DFT results

Formula  Space group  Theory  V/N [Å³/atom]
BLaPt3Rh  No. 191  r2SCAN meta-GGA  16.5
Ca2Li  No. 129  r2SCAN meta-GGA  35.9